Calculated properties

r2SCAN on HSE06 geometries predicts that Si-site Nb (Nb_Si) in zinc-blende SiGe (an ordered alloy, charge -1, spin 1, about Td symmetry, nucleus: Nb with 4 Ge at 2.53 Å, part of the defect and with the most spin) (remark: not checked against measurements) has a ⁹³Nb NQCC of 0.00 MHz.

DD-PBE0 on HSE06 geometries gives a Si–Nb defect pair (Si_Hf–Nb_Hf) in monoclinic hafnium oxide (charge -2, spin 1/2, about C1 symmetry, nucleus: Nb with 7 O at 2.09 to 2.30 Å, part of the defect and with the most spin) (remark: not checked against measurements; may be spin-contaminated) a ⁹³Nb NQCC of -43.4 MHz.